We ran DFT-r2SCAN on substitutional F at the O site in amorphous InGaZnO4 (at an O site originally bonded to Ga at 1.93 Å, Zn at 1.95 Å, Ga at 1.97 Å, Fermi level at the conduction band minimum, against ½F2 and ½O2) (remark: a learned potential made the glass; not checked against measurements; one site in one model; includes a lasting rearrangement of the glass) and found that its formation energy in charge state -1 is 0.47 eV.
When the COH/Mo(110) adsorption system is calculated with optB88-vdW//rev-vdW-DF2 (remark: the same calculation in rev-vdW-DF2 missed its lab check), the formation energy w.r.t. CH4(g) + H2O(g) + H2(g) is 0.92 eV.
We ran rev-vdW-DF2 on the Ru(OH)/Ru(10-11) adsorption system (remark: this method missed its lab check) and found that its formation energy, ΔE_form, using solid Ru, H2O gas and H2 gas as references is -0.15 eV.
When H adatom on the Rh(111) surface with an initial H areal density of 7.9 nm⁻² (surface cell area 1.01 nm²) is calculated with RPBE//rev-vdW-DF2 (remark: the same calculation in rev-vdW-DF2 missed its lab check on clean surfaces), the formation energy w.r.t. H2 gas is -0.32 eV and the adsorption energy penalty vs. the clean surface (positive = weaker binding) is 0.06 eV.